Calculated properties

At the DFT-r2SCAN level, MgAu2HfO4 [P2/c] shows a theoretical least direct gap of 2.04 eV. According to DFT-r2SCAN, the (11-2) surface of Fe6Ga5 [C2/m] has a surface energy of 1.7 J/m2. At the r2SCAN+D4 level, TiVTe4 [P2/m] shows a net moment of 0.3 μB/atom. According to DFT-r2SCAN, Ta₄NiRuC [F4̄3m] has a density of 14.66 g/cm³, an energy above competing phases of 35 meV/atom, a cohesive energy of 7.67 eV/atom and a states at Fermi level of 0.64 per eV per atom. At the DFT (LDA) level, Sc4Hf11NbN16 [P4/mmm] shows a net moment of 0.0 μB/atom. At the DD-r2SCANH with spin-orbit coupling level, PdAl₂Se₃ [Cc] shows a theoretical band gap of 1.5 eV. At the DFT-r2SCAN level, La2NiGeO6 [R-3] shows an energy of formation of -2.7 eV/atom. According to DFT-r2SCAN, a (112) slab of Li₂MgSiSe₄ [I4̄] has a surface energy of 0.6 J/m2. At the DFT-r2SCAN level, CaYMnNbO₆ [Pc] shows a bulk modulus of 155 GPa. At the r2SCAN+rVV10 level, Ca2Hg5In [Pmmn] shows a net moment of 0.0 μB/atom. At the r2SCAN+rVV10 level, a (130) slab of Ac₂MgSiN₄ [I4̄] (remark: a learned potential puts a cut that couldn't be used 0.29 J/m² lower; the crystal distorts in a learned potential) shows a semilocal electron affinity of -0.32 eV and a semilocal ionisation energy of 2.06 eV. At the DFT-r2SCAN level, a (001) slab of Ca₂₄Mg₇PtO₃₂ [C2/m] shows a surface energy of 0.7 J/m2. According to DFT-HSE06, LiCa₃GdPd₁₁O₁₆ [Cm] has a theoretical band gap of 0.7 eV. According to DFT-r2SCAN, β-NbPd₃ has a density of 11.20 g/cm³, an energy above competing phases of -45 meV/atom, a cohesive energy of 5.12 eV/atom and a states at Fermi level of 0.40 per eV per atom. According to r2SCAN+rVV10, Rb₇Ce₃GdMnS₁₂ [C2] has an energy of formation of -1.8 eV/atom. According to r2SCAN+rVV10, In₂Ga₃AlAs₆ [P1] has a bulk modulus of 70 GPa. At the DFT-r2SCAN level, Mg₃Zr₄Si₂ [Amm2] shows a bulk modulus of 78 GPa. According to DFT-HSE06, Mg₂SnS₄ [P4₁22] has a theoretical least direct gap of 2.56 eV. In experiments on Mg2SnS4 (orthorhombic, Pnma), the band gap is 2.05 eV (approximate). According to DFT-r2SCAN, Ti13Ta2NbN16 [P4/mmm] has a density of 6.94 g/cm³, an energy above competing phases of 53 meV/atom, a cohesive energy of 6.78 eV/atom and a states at Fermi level of 0.42 per eV per atom. At the DFT-r2SCAN level, Al₇O₉N [C2/m] shows an energy of formation of -3.1 eV/atom. According to DFT-HSE06, BaCa₂(AsO₄)₂ [R3̄] has an energy of formation of -2.3 eV/atom. According to DFT-r2SCAN, HfN [P6₃/mmc] (spin polarization neglected) has a theoretical band gap of 0.0 eV. As measured, HfN (Fm-3m) has a band gap of 0 eV (a metal, no gap). According to r2SCAN+rVV10, Li₃Ag₄Cd₆In₇S₂₀ [I4̄] has an energy above competing phases of 27 meV/atom. According to DFT-r2SCAN, Cr₃MnFe₄Al₈Si₈ [Cmm2] has a theoretical band gap of 0.0 eV. At the DFT-r2SCAN level, LiZr3Zn2N [Fd-3m] shows an energy of formation of -0.7 eV/atom. According to DFT-r2SCAN, Co₃NiAl₂Si₄ [P3m1] has a net moment of 0.0 μB/atom. According to DFT-r2SCAN, YIrGe [Pnma] has a density of 10.49 g/cm³, a cohesive energy of 6.06 eV/atom and a states at Fermi level of 0.321 per eV per atom. According to DFT-PBEsol, CeZr₃C₂N₂ [P2₁/m] has a shear modulus of 144 GPa and a Young's modulus of 354 GPa. At the r2SCAN+rVV10 level, a (001) slab of BaSrCuGaO₃Se [P4/nmm] shows a semilocal ionisation energy of 1.82 eV and a semilocal electron affinity of 1.20 eV. According to DFT-r2SCAN, Ta₈Ni₃₃Te₈ [P4mm] has a bulk modulus of 95 GPa. At the HSE06, as a correction to r2SCAN+rVV10 level, a (001) slab of SiAsS [P2/m] shows an ionisation energy by HSE06 of 5.39 eV and an electron affinity by HSE06 of 3.98 eV. According to DFT-r2SCAN, Ti₄RuO₂ [I4/mmm] has a shear modulus of 127 GPa and a Young's modulus of 316 GPa.